Computed values

r2SCAN on HSE06 geometries run on Si-I, Zn_{Si}–Zn_{Si} complex, charge +1, spin 1/2, about C2h symmetry, nucleus: Si with 4 Si at 2.35 to 2.36 Å, 3.79 Å from the atom with the most spin, mean of 4 alike (remark: probably depends on the cell's size; sensitive to the k-mesh) finished: net spin on the atom (in its Voronoi cell) = 0.017 electrons
r2SCAN on HSE06 geometries run on monoclinic HfO2 (P2_1/c), Al_{Hf}–V_{O} complex, charge +2, spin 1/2, on the O site with 3 Hf at a mean 2.08 Å, about C1 symmetry, nucleus: Hf with 7 O at 2.03 to 2.25 Å, 4.69 Å from the atom with the most spin finished: net spin on the atom (in its Voronoi cell) = 0.002 electrons
DD-PBE0 on HSE06 geometries run on 4H-SiC, Cl_{C}–V_{Si} complex, 4H polytype, charge 0, spin 1/2, on the hexagonal site of C and the quasi-cubic site of Si, about C1 symmetry, nucleus: Si with 4 C at 1.83 to 1.90 Å, 1.83 Å from the atom with the most spin finished: net spin on the atom (in its Voronoi cell) = 0.008 electrons